DFT results

Compound  Case  Theory  Remark  Result
CH3C(O)2CHC(CH3)O adsorbed on Ru(10-15)  -  rev-vdW-DF2  this method missed its lab check  formation energy E<sub>f</sub> with respect to gaseous CH<sub>4</sub>, H<sub>2</sub>O and H<sub>2</sub> 3.04 eV
atomic H on C<sub>6</sub>H<sub>6</sub>-precovered Mo(110) (1.7 C<sub>6</sub>H<sub>6</sub>/nm²)  in-plane cell area 1.75 nm²  r2SCAN+rVV10//rev-vdW-DF2  the same calculation in rev-vdW-DF2 missed its lab check on clean surfaces  H<sub>2</sub>(g)-referenced formation energy -0.82 eV
N_O in low-density a-InGaZnO<sub>4</sub> (4.75 g/cm³)  mean across sites, E<sub>F</sub> at CBM, reservoirs ½N<sub>2</sub> and ½O<sub>2</sub>  DD-PBE0  a learned potential made the glass; not checked against measurements, and a related check on crystals missed  energy of formation for charge state +1 6.56 eV; energy of formation for charge state -1 3.36 eV
CF3C(O)2CC(CF3)O adsorbed on Rh(211)  -  RPBE//rev-vdW-DF2  the same calculation in rev-vdW-DF2 missed its lab check  formation energy w.r.t. H<sub>2</sub>O(g) + CH<sub>4</sub>(g) + HF(g) + H<sub>2</sub>(g) 13.61 eV
c-CCH(O)CH<sub>2</sub>CH<sub>2</sub>CCHCH<sub>2</sub>CH<sub>2</sub>/Ir(111)  -  r2SCAN+rVV10//rev-vdW-DF2  the same calculation in rev-vdW-DF2 missed its lab check  formation energy E<sub>f</sub> with respect to gaseous H<sub>2</sub>O, CH<sub>4</sub> and H<sub>2</sub> 7.36 eV